Computed values

compound	system	method	remark	result
the reaction Zn(Me-amd)(C2H5)* → Zn(C2H5)* + Me-amd* on Ir(111)	Me-amd: N,N'-dimethylacetamidinate	harmonic transition-state theory on rev-vdW-DF2	this method missed its lab check on barriers; no saddle was found on the path	log10(k1/s⁻¹), forward step, T = 200 °C 12.8; log10(k1/s⁻¹), forward step, T = 300 °C 13.0; log10(k1/s⁻¹), forward step, T = 400 °C 13.1; log10 of the reverse rate constant in s⁻¹ at 300 °C, per site at unit coverages 6.3; log10 of the reaction probability per gas-surface collision at 300 °C 0.0
rupture of the Si–N linkage of Si(NH2)2(OH)–NH2 (a molecular model of silicon nitride) by HF and H3O⁺ acting together in water	3 extra explicit H2O, [preassociated etchant] = 1 M, associative alternative to the lowest-energy path found	r²SCAN-D4/SMD//B3LYP-D4	this method missed its lab check; ωB97M-V's Si-N barriers are far below those from measured etch rates	activation free energy at 25 °C (largest rise from the reactants or any earlier minimum) 60.8 kJ mol⁻¹